Computed values

RuVN2 (P-6m2), on the lattice of TaVN2 / DFT (r2SCAN) / average DOS within approximately ±0.2 eV of the Fermi level 0.796 states/eV per atom / mean carrier speed at the Fermi energy 2.943 10⁵ m/s / intraband plasma frequency ω_p (isotropic average) 4.719 eV / ab-plane unscreened plasma frequency 4.528 eV / bare c-axis plasma frequency ω_p,c 5.079 eV / bulk resistivity × MFP, directional mean 7.651 10⁻¹⁶ Ω m²
IrO2 (P42/mnm), at 3 GPa / DFT (r2SCAN) / average DOS within approximately ±0.2 eV of the Fermi level 0.465 states/eV per atom / intraband plasma frequency ω_p (isotropic average) 3.961 eV / ab-plane unscreened plasma frequency 4.292 eV / bare c-axis plasma frequency ω_p,c 3.197 eV / bulk resistivity × MFP, directional mean 11.87 10⁻¹⁶ Ω m² / in-plane ρ_0 × λ (⊥ c) 10.53 10⁻¹⁶ Ω m²
NiCuSn (I4mm, #107) / revPBE / average DOS within approximately ±0.2 eV of the Fermi level 0.381 states/eV per atom / mean carrier speed at the Fermi energy 7.313 10⁵ m/s
fcc Cu / DFT (PBE) / average DOS within approximately ±0.2 eV of the Fermi level 0.307 states/eV per atom / mean carrier speed at the Fermi energy 10.78 10⁵ m/s
hcp Zn (P63/mmc) / DFT (PBE) / average DOS within approximately ±0.2 eV of the Fermi level 0.200 states/eV per atom / intraband plasma frequency ω_p (isotropic average) 9.119 eV / ab-plane unscreened plasma frequency 8.400 eV / bare c-axis plasma frequency ω_p,c 10.41 eV / bulk resistivity × MFP, directional mean 9.441 10⁻¹⁶ Ω m² / in-plane ρ_0 × λ (⊥ c) 10.65 10⁻¹⁶ Ω m²; vs lab value: plasma energy 10 eV
TaVN (P4/nmm, #129) / DFT (r2SCAN) / average DOS within approximately ±0.2 eV of the Fermi level 0.454 states/eV per atom / modulus of rigidity (Hill average) 158.2 GPa / E_VRH 403.1 GPa / elastic stiffness constant C11 531.0 GPa / elastic stiffness constant C12 227.8 GPa / elastic stiffness constant C13 181.3 GPa
YC6 (Pm-3m, #221), on the lattice of YB6 / SCAN / average DOS within approximately ±0.2 eV of the Fermi level 0.290 states/eV per atom
L12 Pt3Sn / revPBE / average DOS within approximately ±0.2 eV of the Fermi level 0.289 states/eV per atom / mean carrier speed at the Fermi energy 3.126 10⁵ m/s
MgCu2-type HfMo2 / DFT (PBE) / average DOS within approximately ±0.2 eV of the Fermi level 0.535 states/eV per atom
SrSnGe (P-6m2, #187) / DFT (PBEsol) / average DOS within approximately ±0.2 eV of the Fermi level 0.436 states/eV per atom / mean carrier speed at the Fermi energy 7.209 10⁵ m/s / elastic stiffness constant C11 53.60 GPa / elastic stiffness constant C12 70.93 GPa / elastic stiffness constant C13 13.77 GPa / elastic stiffness constant C33 53.77 GPa
L12 Ni3Si / AM05 (remark: doubtful) / average DOS within approximately ±0.2 eV of the Fermi level 0.455 states/eV per atom
NbIr3 (Pm-3m) / DFT (PBEsol) / average DOS within approximately ±0.2 eV of the Fermi level 0.394 states/eV per atom / mean carrier speed at the Fermi energy 6.089 10⁵ m/s / modulus of rigidity (Hill average) 221.8 GPa / E_VRH 549.0 GPa / elastic stiffness constant C11 569.3 GPa / elastic stiffness constant C12 238.7 GPa